HSE06 hybrid DFT gives the W$_2$MoCo$_3$ (110) surface (space group Pmm2, no. 25) (6.4-Å-thick slab) a density of states within about 0.2 eV of the Fermi level of 0.614 states/eV per atom.